Calculated properties

r2SCAN molecular dynamics run on Si(111), with one H on each top Si atom, then modified (added H: 6.9 per nm²), recoil ejection of SiH3 from the surface, kick along the outward normal to the group SiH3 as a whole, which has 1 Si-Si bond to the surface and whose Si lies 0.68 Å below the highest atom, 1.15 nm² cell at 0 K (remark: this method missed its lab check on differences between elements' cohesive energies; the threshold for a recoil of one of its atoms alone could be quite different) finished: threshold recoil energy = 3.73 eV, ratio of the threshold recoil energy to the frozen-atom removal energy = 1.30
r2SCAN molecular dynamics run on bare α-quartz SiO2(0001), closed by siloxane bridges, recoil ejection of O from the surface, kick 50° from the outward normal at a random open azimuth to the O atom, which has 2 O-Si bonds to the surface and is outermost, 1.44 nm² cell at 0 K (remark: not checked against measurements) finished: threshold recoil energy = 11.8 eV, ratio of the threshold recoil energy to the frozen-atom removal energy = 1.30